Compound & Space group & Functional & Result \\
\hline
cubic Laves phase Co2Yb & - & DFT-r2SCAN & mean net atomic charge of Yb from Bader analysis 1.21 e; mean net atomic charge of Co from Bader analysis -0.61 e \\
CrGdON & Pca21, orthorhombic & DFT-r2SCAN & mean net atomic charge of Gd from Bader analysis 1.87 e; mean net atomic charge of Cr from Bader analysis 1.15 e; mean net atomic charge of O from Bader analysis -1.40 e; mean net atomic charge of N from Bader analysis -1.63 e \\
Pt2Pd7Fe2 & P-1, triclinic & DFT-r2SCAN & mean net atomic charge of Fe from Bader analysis 0.89 e; mean net atomic charge of Pd from Bader analysis -0.12 e; mean net atomic charge of Pt from Bader analysis -0.48 e \\
GaIn12Sr2 & P4/nbm, tetragonal & DFT-r2SCAN & mean net atomic charge of Sr from Bader analysis 1.40 e; mean net atomic charge of In from Bader analysis -0.20 e; mean net atomic charge of Ga from Bader analysis -0.36 e \\